First-principles data

| Crystal | Space group | Theory | Result |
|---|---|---|---|
| HfZrCSe | P-3m1 | DFT-r2SCAN | lightness (L*) 73; CIELAB a* (+ red, − green) 3; yellowness (b*) 10; C*$_{ab}$ 11 |
| cubic Ru$_2$Sb$_2$O$_7$ | Fd-3m, No. 227 | DFT-r2SCAN | energy offset between the first and second valence bands 0.00 eV |
| tetragonal Al$_5$Rh$_2$Hf | I4/mmm, No. 139 | DFT-r2SCAN | λ at the reflectance dip 520 nm; reflectance R(λ$_{dip}$) 48 % |
| cubic BiRhTi | F-43m, No. 216 | DFT-HSE06 | calculated E$_g$ 1.28 eV |
| tetragonal Pb$_2$AlZr$_5$ | I4/mcm, No. 140 | DFT-r2SCAN | spontaneous magnetization 0.047 T; spin polarization P at the Fermi energy -32 % |
| trigonal Cu$_2$Ni$_2$Co | P-3m1, No. 164 | DFT-r2SCAN | logarithmic volume derivative of the magnetic moment 0.58; bulk modulus (K) 195 GPa |
| Y6Pd2O | P21/c | DFT-r2SCAN | Drude plasma frequency 1.56 eV; root-mean-square Fermi velocity 1.66 ×10⁵ m/s; ρ·λ 35.9 ×10⁻¹⁶ Ω m²; ħω_p,min 1.50 eV; maximum plasma energy ħω_p 1.65 eV; ρ × λ (best axis) 33.6 ×10⁻¹⁶ Ω m² |
| Cu2Au8Ga | C2/m | DFT-r2SCAN | magnitude of e²qQ/h at the Ga site 20.4 MHz; highest Ga NQR frequency 10.4 MHz |